[Ir(C2H4NO2)(H2O)4]²⁺ dissolved in water, octahedral, singlet, ligand bound by 1 amine N and 1 carboxyl O; ligand, in any protonation state: glycinate | ωB97M-V/SMD//B3LYP-D4 with no outer waters | Wiberg bond order of the Ir–O(carboxyl) bond 0.48 | Wiberg bond index between Ir and the amine N of the ligand 0.54 | minimum iridium–water Wiberg bond index 0.30 | largest Ir–O(water) Wiberg bond index 0.38